{"formula": "AuFePt2", "sg": "P4/mmm", "case": "(110) surface plane, 3.9-Å-thick slab", "xc": "r²SCAN", "γ_surf [J/m²]": 1.79}
{"formula": "O4SbV", "sg": "P2_1/c", "case": "(001) surface plane, 7.7-Å-thick slab", "xc": "PBEsol", "remark": "not the ground state", "γ_surf [J/m²]": 0.33}
{"formula": "GaReSi", "sg": "P4/nmm", "case": "(110) surface plane, 11.2-Å-thick slab", "xc": "PBEsol", "γ_surf [J/m²]": 2.23}
{"formula": "S2Sc3Se2", "sg": "C2/m", "case": "(110) surface plane, 7.0-Å-thick slab", "xc": "PBEsol", "γ_surf [J/m²]": 0.89}
{"formula": "ordered Cd0.5Zn0.5S", "sg": "Pmc2_1", "case": "(010) surface plane, 13.8-Å-thick slab", "xc": "PBEsol", "γ_surf [J/m²]": 0.44}
{"formula": "Cd2SeTe", "sg": "Pmn21", "case": "(100) surface, 4.5 Å film", "xc": "PBEsol", "γ_surf [J/m²]": 0.25}
{"formula": "MoN2WZr", "sg": "Cc", "case": "(010) surface plane, 10.4-Å-thick slab", "xc": "TM", "remark": "doubtful: it includes the strain energy of another functional's geometry", "γ_surf [J/m²]": 2.78}
{"formula": "ordered Ba0.5Sr1.5Zn", "sg": "P4mm", "case": "(110) surface plane, 11.1-Å-thick slab", "xc": "PET-OMat-S (machine-learned potential)", "γ_surf [J/m²]": 0.33}